DFT results

r²SCAN+rVV10 predicts that As2Se3 (space group P21/m) has an As–Se nearest-neighbor distance of 2.43 Å.
r²SCAN+rVV10 with HSE06 band edges predicts that the point defect Sᵢ in galena (PbS) (in the growth environment that most promotes this defect) (remark: further charges may be stable) has a defect formation enthalpy with the Fermi energy at midgap of 1.68 eV.
r2SCAN predicts that one bismuth and one yttrium atom with their lattice sites swapped in YBiV₂O₈ (space group I4̄m2) (charge: 0) has a total energy change on exchanging the positions of two nearby atoms of -0.08 eV.
HSE06 predicts that the point defect Mgᵢ in Li₂MgBr₄ (space group Cmmm) (remark: further charges may be stable) has a (2+/+) double donor level above the valence band of 4.58 eV, a (2+/+) double donor level below the conduction band of 1.22 eV, a (+/0) donor level above the valence band of 4.99 eV and a (+/0) donor level below the conduction band of 0.81 eV.
r2SCAN predicts that interstitial F (Fᵢ) diffusion in bixbyite Sc₂O₃ (space group Ia3̄) (1- charge state) has a 3D migration energy barrier Em of 2.09 eV.
r²SCAN+rVV10 predicts that C₁₄H₈Cl₄K₂O₅ (space group C2/c) has an overall nucleus-to-nucleus thickness of the 2D sheet of 16.07 Å, a d_interlayer (bulk) of 15.71 Å and a d_min (interlayer, atom to atom) of 2.75 Å.
r2SCAN predicts that the neutral point defect V_Co in Zr₃CoRu₂ (space group P4/mmm) (at the Co-rich extreme) has a ΔEf of 1.45 eV.
r2SCAN predicts that the (001) surface of CaO2 (space group I4/mmm) (ending in O over Ca) has a surface energy γ of 0.21 J/m2.